Simulation summary

| Compound | Space group | Method | Result |
|---|---|---|---|
| Tl3RhCl7 | Cm | r2SCAN+rVV10 | partial DOS of Tl 6s states at EF per eV and Tl atom 0.64; partial DOS of Tl 6p states at EF per eV and Tl atom 0.039; partial DOS of Rh 4d states at EF per eV and Rh atom 1.35; partial DOS of Cl 3p states at EF per eV and Cl atom 0.52 |
| Cu2Pd5MnCa2 | #127 | DFT-r2SCAN | partial DOS of Ca 3d states at EF per eV and Ca atom 0.15; partial DOS of Mn 3d states at EF per eV and Mn atom 0.13; partial DOS of Pd 4d states at EF per eV and Pd atom 0.12; partial DOS of Cu 3d states at EF per eV and Cu atom 0.069 |
| CaAgAl4 | C2/m | DFT-r2SCAN | partial DOS of Ca 3d states at EF per eV and Ca atom 0.37; partial DOS of Ag 4d states at EF per eV and Ag atom 0.065; partial DOS of Al 3p states at EF per eV and Al atom 0.34 |
| Pd2NdAs2 | #139 | DFT-r2SCAN | partial DOS of Nd 5d states at EF per eV and Nd atom 0.35; partial DOS of Pd 4d states at EF per eV and Pd atom 0.21; partial DOS of As 4s states at EF per eV and As atom 0.035; partial DOS of As 4p states at EF per eV and As atom 0.24 |
| Pd9NbSc2 | #123 | DFT-r2SCAN | partial DOS of Sc 3d states at EF per eV and Sc atom 0.15; partial DOS of Nb 4d states at EF per eV and Nb atom 0.39; partial DOS of Pd 4d states at EF per eV and Pd atom 0.050 |
| Ru7Ca2B8 | #84 | DFT-r2SCAN | partial DOS of Ca 3d states at EF per eV and Ca atom 0.13; partial DOS of Ru 4d states at EF per eV and Ru atom 0.49; partial DOS of B 2p states at EF per eV and B atom 0.093 |
| Hf3P2 | Pnma | DFT-r2SCAN | partial DOS of Hf 5d states at EF per eV and Hf atom 0.59; partial DOS of P 3p states at EF per eV and P atom 0.072 |
| Ru3CrSc2 | #194 | DFT-r2SCAN | partial DOS of Sc 3d states at EF per eV and Sc atom 0.40; partial DOS of Cr 3d states at EF per eV and Cr atom 0.52; partial DOS of Ru 4d states at EF per eV and Ru atom 1.11 |